Simulation summary

According to r2SCAN+rVV10, an MFM capacitor at V = 0 (film: Pca21 ZrO2 (001), both electrodes: Mo (110)) (8 cation planes thick, bcc Mo strained to fit the film, abrupt single-domain model, polarization counted from cubic fluorite, with 1/2 F added for each outermost cation at its top interface) (remark: not checked against measurements) has an interface-averaged electron Schottky barrier in the up-polarized state minus that in the down-polarized state of 0.04 eV, an energy difference between the two polarisation directions (upward minus downward) of -0.11 J/m2 and a top-electrode voltage needed to cancel the built-in energy bias between the two polarities, to first order of 0.11 V.
According to RPBE on r2SCAN+rVV10 geometries, the W(110)/wz-Al0.67Sc0.33N(0001)/W(110) heterostructure under short-circuit conditions (8 cation planes thick, ordered alloy with zigzag chains of the rarer cation, bcc W strained to fit the film, abrupt single-domain model, with 2/3 N added for each outermost cation at its top interface) (remark: not checked against measurements; an electrode reconstructed) has an interface-averaged electron Schottky barrier in the up-polarized state minus that in the down-polarized state of -0.18 eV and an energy difference between the two polarisation directions (upward minus downward) of -1.44 J/m2.
At the TASK on r2SCAN+rVV10 geometries level, the Mo(110)/wz-Al0.67Sc0.33N(0001)/Mo(110) heterostructure under short-circuit conditions (8 cation planes thick, ordered alloy with zigzag chains of the rarer cation, bcc Mo strained to fit the film, single domain, with 1/3 F added for each outermost cation at its top interface) (remark: not checked against measurements; an interface reacted) shows an interface-averaged electron Schottky barrier in the up-polarized state minus that in the down-polarized state of -0.05 eV.
According to TASK on r2SCAN+rVV10 geometries, an MFM capacitor at V = 0 (film: Pca21 HfO2 (001), both electrodes: Mo (110)) (8 cation planes thick, bcc Mo strained to fit the film, abrupt single-domain model, polarization counted from cubic fluorite, with 1/2 H added for each outermost cation at its top interface) (remark: not checked against measurements) has an interface-averaged electron Schottky barrier in the up-polarized state minus that in the down-polarized state of 0.00 eV.
According to PBEsol on r2SCAN+rVV10 geometries, an MFM capacitor at V = 0 (film: Pca21 Hf0.5Zr0.5O2 (001), both electrodes: W (110)) (8 cation planes thick, ordered alloy, bcc W strained to fit the film, abrupt single-domain model, polarization counted from cubic fluorite, with Mo in place of all the outermost cations and 1 O added for each outermost cation at its top interface) (remark: not checked against measurements; sensitive to spin) has an interface-averaged electron Schottky barrier in the up-polarized state minus that in the down-polarized state of -0.23 eV.
At the r2SCAN+rVV10 level, a shorted capacitor of wurtzite Al0.67Sc0.33N (0001) on Ti-ended TiN(111) and under W(110) (8 cation planes thick, ordered alloy with zigzag chains of the rarer cation, rock-salt TiN and bcc W strained to fit the film, abrupt single-domain model) (remark: not checked against measurements; the bottom electrode is strained by up to 5.6%) shows an interface-averaged electron Schottky barrier in the up-polarized state minus that in the down-polarized state of -0.33 eV, an energy difference between the two polarisation directions (upward minus downward) of -1.04 J/m2 and a top-electrode voltage needed to cancel the built-in energy bias between the two polarities, to first order of 0.46 V.
According to r2SCAN+rVV10, a shorted capacitor of polar (Pca21) Hf0.5Zr0.5O2 (111) between Ru(0001) electrodes (6 cation planes thick, ordered alloy, hcp Ru strained to fit the film, abrupt single-domain model, polarization counted from cubic fluorite, with Nb in place of the metal of the electrode's first plane at its top interface) (remark: not checked against measurements) has an interface-averaged electron Schottky barrier in the up-polarized state minus that in the down-polarized state of 0.00 eV, an energy difference between the two polarisation directions (upward minus downward) of 0.22 J/m2 and a top-electrode voltage needed to cancel the built-in energy bias between the two polarities, to first order of -0.31 V.
According to TASK on r2SCAN+rVV10 geometries, a shorted capacitor of polar (Pca21) Hf0.5Zr0.5O2 (001) on Ti-ended TiN(111) and under Ta-ended TaN(111) (8 cation planes thick, ordered alloy, rock-salt TiN and rock-salt TaN strained to fit the film, abrupt single-domain model, polarization counted from cubic fluorite) (remark: not checked against measurements; an electrode reconstructed) has an interface-averaged electron Schottky barrier in the up-polarized state minus that in the down-polarized state of 0.85 eV.
At the LDA on r2SCAN+rVV10 geometries level, a short-circuited metal-ferroelectric-metal capacitor with (001)-oriented Pca21 Hf0.5Zr0.5O2 and RuAl(110) electrodes (8 cation planes thick, ordered alloy, CsCl-type RuAl strained to fit the film, abrupt single-domain model, polarization counted from cubic fluorite, with 1 O added for each outermost cation at its top interface) (remark: not checked against measurements; an electrode reconstructed) shows an interface-averaged electron Schottky barrier in the up-polarized state minus that in the down-polarized state of -0.11 eV and an energy difference between the two polarisation directions (upward minus downward) of -0.34 J/m2.
At the LDA on r2SCAN+rVV10 geometries level, a tetragonal P4mm PbZr0.5Ti0.5O3(001) ferroelectric capacitor with Ni(001) electrodes under short-circuit boundary conditions (16 cation planes thick, ending in (Zr,Ti)O2 below and PbO above, ordered alloy, fcc Ni strained to fit the film, single domain) (remark: not checked against measurements; an interface reacted; carriers spilled into the film in r2SCAN+rVV10, so barriers and fields reflect a pinned band edge, not the interface) shows an interface-averaged electron Schottky barrier in the up-polarized state minus that in the down-polarized state of 0.68 eV.
At the RPBE on r2SCAN+rVV10 geometries level, a tetragonal P4mm BaTiO3(001) ferroelectric capacitor with Pt(001) electrodes under short-circuit boundary conditions (17 cation planes thick, ending in BaO, fcc Pt strained to fit the film, abrupt single-domain model, with Sr in place of all the outermost cations at its top interface) (remark: not checked against measurements) shows an interface-averaged electron Schottky barrier in the up-polarized state minus that in the down-polarized state of -0.37 eV and an energy difference between the two polarisation directions (upward minus downward) of 0.51 J/m2.
According to RPBE on r2SCAN+rVV10 geometries, a shorted capacitor of wurtzite Al0.67Sc0.33N (0001) between Ti-ended TiN(111) electrodes (8 cation planes thick, ordered alloy with zigzag chains of the rarer cation, rock-salt TiN strained to fit the film, abrupt single-domain model, with W in place of the metal of the electrode's first plane at its top interface) (remark: not checked against measurements; the electrode is strained by up to 5.6%; an electrode reconstructed) has an interface-averaged electron Schottky barrier in the up-polarized state minus that in the down-polarized state of -0.14 eV and an energy difference between the two polarisation directions (upward minus downward) of -0.97 J/m2.
According to TASK on r2SCAN+rVV10 geometries, ferroelectric orthorhombic (Pca2_1) Hf0.5Zr0.5O2(111) sandwiched between short-circuited Rh(111) electrodes (6 cation planes thick, ordered alloy, fcc Rh strained to fit the film, abrupt single-domain model, polarization counted from cubic fluorite, with 1 O removed for each outermost cation at its top interface) (remark: not checked against measurements) has an interface-averaged electron Schottky barrier in the up-polarized state minus that in the down-polarized state of -0.29 eV.
At the RPBE on r2SCAN+rVV10 geometries level, a shorted capacitor of polar (Pca21) Hf0.5Zr0.5O2 (001) on Ti-ended TiN(111) and under Ir(111) (8 cation planes thick, ordered alloy, rock-salt TiN and fcc Ir strained to fit the film, abrupt single-domain model, polarization counted from cubic fluorite) (remark: not checked against measurements; the top electrode is strained by up to 6.9%) shows an interface-averaged electron Schottky barrier in the up-polarized state minus that in the down-polarized state of 0.71 eV and an energy difference between the two polarisation directions (upward minus downward) of -1.61 J/m2.
According to r2SCAN+rVV10, an orthorhombic (Pca2_1) ZrO2(001) ferroelectric capacitor with Ti-terminated TiN(111) electrodes at zero bias (8 cation planes thick, rock-salt TiN strained to fit the film, abrupt single-domain model, polarization counted from cubic fluorite, with 1/2 N added for each outermost cation at its top interface) (remark: not checked against measurements; a band edge is near the Fermi level in r2SCAN+rVV10, so carriers may spill into the film; electrons in the film probably pin an interface's barrier) has an interface-averaged electron Schottky barrier in the up-polarized state minus that in the down-polarized state of 0.13 eV.